Calculated properties

formula; space group; case; experimental value; theory; result
tin dioxide; Ibam; -; SnO2 (P42/mnm): band gap 3.5 eV (approximate); DD-r2SCANH; computed band gap 4.61 eV
Ti₃AlC; Pm3̄m; +0.75% uniaxial strain along [110]; -; SCAN; computed band gap 0.00 eV
Cu₂Al₂SeSTe₂; C2; -; -; PBEsol; "S-wave velocity of the polycrystalline material 2.379 km s⁻¹; θD from elastic constants 278.7 K"
AlGa₄N₅; I4/m; -; -; PET-OMAD-S+D3(BJ) (machine-learned potential); "shear modulus (VRH average) 166.5 GPa; modulus of elasticity (Hill average) 408.0 GPa; C11 429.9 GPa; C12 138.2 GPa; C13 176.0 GPa; C33 386.8 GPa"